First-principles data

compound	space group	theory	remark	heat of formation [eV/atom]
tetragonal Ag2Bi2O2SSe	P4mm, tetragonal	r2SCAN+D3(BJ)	-	-0.75
Cd2GaAl2	P2/m	HSE06	doubtful: it includes the strain energy of another functional's geometry	0.17